First-principles data

At the rev-vdW-DF2 level, the band of the Si-H stretch of SiH bonded to three Si (2 modes per cell) at the reacting site after the step SiH3CH3(g) → SiH2CH3* + H* (at two bonded surface atoms (bare Si and bare Si)) on otherwise H-terminated Si(110) (computational cell 1.3 nm² in area) (remark: the product may have lower forms) shows an intensity-weighted average harmonic wavenumber of 2063 1/cm.
According to r2SCAN+rVV10, the band of the C-C stretch of CH bonded to two C and Hf (mixed with the bend of CH bonded to two C and Hf; C-C stretch of CH3 bonded to C; the 3rd highest in wavenumber of 3 such; 2 modes per cell) at the reacting site after the step O-H* + Hf(MeCp)2Me(OMe) → O-Hf(MeCp)2(OMe)* + CH4 on Q³ α-cristobalite SiO2(101) surface (4.9 SiOH nm⁻²) (computational cell 1.6 nm² in area) (remark: such values missed their lab check in r2SCAN+rVV10; the product may have lower forms) has an intensity-weighted average harmonic wavenumber of 1265 1/cm and a harmonic wavenumber ν̃ of the deuterated analogue (D instead of H) of 1219 1/cm.
According to rev-vdW-DF2, the band of the Si-C stretch of CH2 bonded to C and Si (mixed with the skeletal bend at Si bonded to C, two Cl and N; 2 modes per cell) at the reacting site after the step N-H* + Si(nPr)Cl3 → N-Si(nPr)Cl2* + HCl on (0001) surface of β-Si3N4 bearing 6.0 NH2 and 6.0 NH per square nanometer (computational cell 1.5 nm² in area) (remark: such values missed their lab check in r2SCAN+rVV10; the product may have lower forms) has an intensity-weighted average harmonic wavenumber of 730 1/cm.
At the DFT (PBEsol) level, the band of the rock of CH3 bonded to Si (mixed with the antisymmetric Si-C stretch of CH3 bonded to Si; the 2nd highest in wavenumber of 3 such; 2 modes per cell) at the reacting site after the step SiMe3(NMe2) → SiMe3* + NMe2* on bare α-Al2O3(0001) slab (computational cell 1.4 nm² in area) (remark: such values missed their lab check in r2SCAN+rVV10; the product may have lower forms) shows an intensity-weighted average harmonic wavenumber of 756 1/cm.
According to r2SCAN meta-GGA, sulfur replacing oxygen next to carbon replacing oxygen in monoclinic HfO2 (charge +4, at a 3-fold site of O, C1 symmetry, local vibrational mode: the highest of 3, mainly a stretch of O-C) (remark: its lab check passed, but had no case like this) has a harmonic vibrational wavenumber of 1321 1/cm, a harmonic wavenumber ν̃ with the defect's carbon-12 atom replaced by carbon-13 of 1289 1/cm and an ω_harm (¹⁶O→¹⁸O, one O at 1.30 Å from defect C) of 1295 1/cm.